Computed values

## a-SiO$_{2}$ (4.1 OH/nm²), reaction [C2H3O2]* + Ru(EtCp)(dmpd) → dmpd* + [C2H3O2]Ru(EtCp)* (Ru(EtCp)(dmpd) = (2,4-dimethylpentadienyl)(ethylcyclopentadienyl)ruthenium) at a full inhibitor layer of acetic acid (bound by AcOH + OH* → C2H3O2* + H2O; 3.4 per nm²), A = 1.45 nm², P = 10 Pa
transition-state theory on ωB97M-V//r²SCAN+rVV10 results
remark: not checked against measurements; a higher saddle may lie on the way; crowded by its periodic images; from a constrained structure, not a true saddle; one patch of a glass that a learned potential made; the slab has a lower form; with estimated vibrations
log10 of the net rate per site in s⁻¹, ignoring competing reactions (150 °C): -27.7
log10 of the net rate per site in s⁻¹, ignoring competing reactions (250 °C): -22.7
log10 of the net rate per site in s⁻¹, ignoring competing reactions (350 °C): -19.3